When the Hf(Y)-O(i) complex in C-type Y2O3 (charge 0, spin 1/2, on the Y site with 6 O at a mean 2.28 Å, about C1 symmetry, nucleus: O with 1 Hf at 2.14 Å and 3 Y at 2.22 to 2.34 Å, 2.51 Å from the atom with the most spin) is calculated with PBEsol on HSE06 geometries (remark: this charge is never the stable one), the Fermi contact hyperfine coupling a_iso of ¹⁷O is -3.22 MHz, the ¹⁷O anisotropic hfi parameter (A∥ − a)/2 is -5.19 MHz, the e²qQ/h for ¹⁷O is -1.64 MHz and the ∫(ρ↑ − ρ↓) dV over the atom's Voronoi cell is 0.030 electrons.

We ran r2SCAN+rVV10 on a gain peak (mostly the O-H stretch of weakly hydrogen-bonded OH bonded to Si; the highest in wavenumber of 3 such) in the infrared difference spectrum (after less before, reacting groups only, field normal to the surface, 20 cm-1 line width) of the step O-H* + HfCp2Cl2 → O-Hf(C5H5)2Cl* + HCl on alpha-cristobalite SiO2 (101) surface carrying 4.9 × 10¹⁴ single silanols/cm² (computational cell 1.6 nm² in area) (remark: not checked against measurements; the product may have lower forms) and found that its IR intensity gain per cell, expressed as a single line of equal peak height is 65 km/mol.

When the aqueous oxidation of the Ga-As bond of Ga(OH)2(H2O)-AsH2 (a cluster model of GaAs) by H2O2 (1 further explicit water, etchant at 1 mol/L, multistep oxidation) is calculated with r2SCAN-D4/SMD//B3LYP-D4 (remark: this method missed its lab check; B3LYP-D4 and ωB97M-V disagree, so the saddle may be misplaced; the metal has fewer neighbors than in many solids, so may react far more easily than its film; the metal may hold too few waters; ωB97M-V's barriers on metals are below measured ones), the common logarithm of the transition-state theory (TST) rate per bond per second in 1 molar etchant at 25 °C is 0.8.

When the reaction Ru(acac)2(CO)2* → Ru(CH3C(O)CHC(CH2)O)(acac)(CO)2* + H* on Ru(0001) precovered with 15.7 Zn per nm² (1.59 nm² cell, acac: acetylacetonate) is calculated with harmonic transition-state theory on RPBE//rev-vdW-DF2 (remark: may be too fast, as any rise to the separated fragments isn't counted), the log10 of the reactive uptake coefficient per gas-surface collision at T = 300 °C is -33.2.

When the Si(Ga)-V(In) complex in InGaZnO4 (space group P2/m) (ordered cation arrangement, at the In site with 6 O nearest neighbours, mean distance 2.19 Å, net magnetization 2 μB in charge state +2 and 1 μB in charge state +1) is calculated with DD-r2SCAN + one-dimensional multiphonon theory with HSE06 coupling (remark: the same atoms are lower as another defect; such values missed their lab check badly, and real capture can be far faster), the direct non-radiative multiphonon capture cross-section for holes at 300 K, defect initially in charge state +1 is 2.1e-18 cm².

When solid Cu3(C5HF6N2)3 (C5HF6N2 has SMILES FC(F)(F)c1cc(C(F)(F)F)[n-]n1) (molecular solid, P-1, 2 f.u. per primitive cell) is calculated with PBE0-D4//rev-vdW-DF2 (remark: the same calculation in rev-vdW-DF2 missed its lab check on differences between like compounds; melting and decomposition are ignored; this method overstates metal-organics' vapor pressures, on average over tenfold; a very soft mode may overstate the entropy and pressure), the log10 vapour pressure (Pa) at 125 °C is 1.1, the log10 vapour pressure (Pa) at 175 °C is 3.2 and the log10 vapour pressure (Pa) at 225 °C is 4.8.

When the ligand-dissociation step Ir(cyclo[CCHCHCHCH])(CO)2* ⟶ Ir(CO)2* + cyclo[CCHCHCHCH]* at the Ir(100) surface is calculated with harmonic transition-state theory on r2SCAN+rVV10//rev-vdW-DF2 (remark: the same calculation in rev-vdW-DF2 missed its lab check on barriers), the lg(k_rev/s⁻¹) at 300 °C, site-normalised, unit coverages is 10.4.

We ran optB86b-vdW on r2SCAN geometries on a La(Nb) center in Nb4N3 (space group I4/mmm) (most favorable crystallographically distinct site, rich conditions limited only by the pure elements or spontaneous vacancies, no other intermetallics or compounds included) (remark: not checked against measurements) and found that its defect formation energy of dissolved La, Nb-rich chemical potentials, bulk La reference is 1.67 eV and its defect formation energy of dissolved La, N-rich chemical potentials, bulk La reference is -0.34 eV.

When the Be(Ga)-Hf(Ga) complex in beta-Ga2O3 (most stable geometry for each charge state) is calculated with HSE (remark: the supercell may bias an open shell's anisotropy; not checked against measurements), the lowest eigenvalue of the elastic dipole tensor in charge state +1, with the Fermi level at the VBM (positive for lattice expansion) is 0.0 eV, the P2 (principal elastic dipole components ordered P1 ≤ P2 ≤ P3, positive = expansive), q = +1, EF = E_VBM is 0.8 eV and the largest elastic dipole eigenvalue at charge +1, Fermi energy at the valence-band maximum (positive if the lattice expands) is 4.2 eV.

When the removal of one surface atom as Ge(g) on initially clean Ge(100)-p(2×2) with buckled dimers after adsorption of 6.3 N atoms per nm² (periodic surface cell, 1.28 nm² in area) is calculated with RPBE//r2SCAN+rVV10 (remark: not checked against measurements; a rebuilt layer, which a real surface needn't reach; an upper bound), the removal energy of the most easily removed site found, with surface species providing any ligands is 3.67 eV.

When gaseous CoCl2(OH2) (name: aquadichlorocobalt) is calculated with binary-encounter-Bethe (BEB) theory on Hartree-Fock orbitals with an ωB97M-V threshold (remark: not checked against measurements), the total electron-impact ionization cross section at 12 eV is 0.135 Å² and the total electron-impact ionization cross section at 15 eV is 1.68 Å².

We ran r²SCAN on an O atom (bonded to 4 In; 2.99 Å from the defect) at interstitial H (charge -1; as H on metal; nearest metals Zn at 1.8 Å, In at 1.9 Å, In at 2.9 Å, In at 3.3 Å and In at 3.4 Å) in amorphous In-Ga-Zn oxide (In:Ga:Zn = 10:1:1) (remark: such values missed their lab check; a learned potential made the glass; the structure isn't a minimum in HSE06; usually not the lowest form at this charge) and found that its ¹⁷O C_Q is -2.86 MHz and its η (EFG) is 0.27.